First-principles data

Within LDA, intermetallic Ti2Rh2CoNi3 (Fmmm) (remark: doubtful: it includes the strain energy of another functional's geometry) is found to have a mixing energy relative to TiRhCo2 and TiRhNi2 in the P4/mmm structure of 15.89 meV/atom.
intermetallic Ti2Rh2Co3Ni (Fmmm) was studied in LDA (remark: doubtful: it includes the strain energy of another functional's geometry), where its mixing energy relative to TiRhCo2 and TiRhNi2 in the P4/mmm structure equals 5.298 meV/atom.